## MgHfIrZn (space group F-43m)
BLYP results
density of states within about 0.2 eV of the Fermi energy: 0.575 states/eV per atom
mean magnitude of the group velocity on the Fermi surface: 4.881 10⁵ m/s

## SrAg (space group Pm-3m)
HSE06 hybrid DFT results
density of states within about 0.2 eV of the Fermi energy: 0.834 states/eV per atom
mean magnitude of the group velocity on the Fermi surface: 5.983 10⁵ m/s

## TaMoAs2 (space group Imm2), +2% biaxial (100) strain at constant perpendicular cell length
r2SCAN meta-GGA results
density of states within about 0.2 eV of the Fermi energy: 0.357 states/eV per atom
mean magnitude of the group velocity on the Fermi surface: 4.612 10⁵ m/s
orientationally averaged unscreened plasma frequency: 3.498 eV
ρ0λ averaged over transport directions: 19.90 10⁻¹⁶ Ω m²
strain energy Es: 17.02 meV per atom
mean in-plane normal stress in the tension-positive convention: 7.777 GPa

## In2AlGaN3As (space group Cm)
r2SCAN meta-GGA results
density of states within about 0.2 eV of the Fermi energy: 0.108 states/eV per atom

## Fe5Al4Si (space group P4/mmm), under biaxial strain of -3% in the (110) plane
GGA-PBEsol results
density of states within about 0.2 eV of the Fermi energy: 0.985 states/eV per atom
spin polarization around the Fermi energy: -46.56 %
maximum local spin moment: 0.699 μ_B
strain energy Es: 29.62 meV per atom
mean in-plane normal stress in the tension-positive convention: -14.99 GPa

## Sn3Si6C (space group Imm2), +3% biaxial (001) strain at constant perpendicular cell length
HSE06 hybrid DFT results
density of states within about 0.2 eV of the Fermi energy: 0.088 states/eV per atom
strain energy Es: 21.78 meV per atom
mean in-plane normal stress in the tension-positive convention: 5.076 GPa

## LuCuSn (space group P6_3mc)
HSE06 hybrid DFT results
density of states within about 0.2 eV of the Fermi energy: 0.106 states/eV per atom

## In3BN2P2 (space group P-4m2)
DFT-LDA results
density of states within about 0.2 eV of the Fermi energy: 0.122 states/eV per atom

## Mg2Sc2Cu (space group I4/mmm)
r2SCAN meta-GGA results
density of states within about 0.2 eV of the Fermi energy: 0.637 states/eV per atom

## MoRh6Ga (space group P4/mmm)
GGA-PBEsol results
density of states within about 0.2 eV of the Fermi energy: 0.666 states/eV per atom
Voigt–Reuss–Hill shear modulus: 139.8 GPa
Young's modulus E in the Hill approximation: 358.2 GPa
C11: 491.6 GPa
C12: 117.4 GPa
C13: 205.1 GPa

## TaWSSe3 (space group P3m1)
HSE12s results
density of states within about 0.2 eV of the Fermi energy: 0.390 states/eV per atom

## AuSbSe2 (space group R-3m), in the InSbSe2 lattice
GAM results
density of states within about 0.2 eV of the Fermi energy: 0.294 states/eV per atom
mean magnitude of the group velocity on the Fermi surface: 3.673 10⁵ m/s